Si(100) slab with N surface coverage of 3.4 atoms per square nanometre, built from the bare p(2×2) surface with buckled dimers, removal of one surface atom as Si(g), surface area of 1.18 nm² per cell
functional: rev-vdW-DF2//r²SCAN+rVV10
remark: not checked against measurements; a rebuilt layer, which a real surface needn't reach; an upper bound
E_removal (easiest site found, any ligands from the surface): 5.43 eV